Computed values

DFT-r2SCAN gives an arsenic-for-sulfur substitution in zinc-blende cadmium sulfide (space group F-43m, #216) a nearest-neighbour distance dNN of As (neighbour: S), charge +3 of 2.29 Å, an arsenic displacement from the lattice site in the +3 charge state of 1.66 Å, a nearest-neighbour distance dNN of As (neighbour: S), charge +2 of 2.28 Å, an arsenic displacement from the lattice site in the +2 charge state of 0.74 Å, a nearest-neighbour distance dNN of As (neighbour: Cd), charge 0 of 2.56 Å and an arsenic displacement from the lattice site in the 0 charge state of 0.05 Å.

r²SCAN+rVV10 gives an interstitial arsenic atom in 1T-hafnium disulfide (space group P-3m1, #164) (remark: the guest may have taken a host atom's site) a nearest-neighbour distance dNN of As (neighbour: S), charge +3 of 2.32 Å.

DD-RSH-CAM gives As on Ge's site in Ge4Se3S (space group P-1) (an ordered alloy, on the 2i site with 1 S + 2 Se neighbours at a mean 2.53 Å) a nearest-neighbour distance dNN of As (neighbour: S), charge +1 of 2.29 Å, an arsenic displacement from the lattice site in the +1 charge state of 0.24 Å, a nearest-neighbour distance dNN of As (neighbour: Se), charge -1 of 2.44 Å and an arsenic displacement from the lattice site in the -1 charge state of 0.93 Å.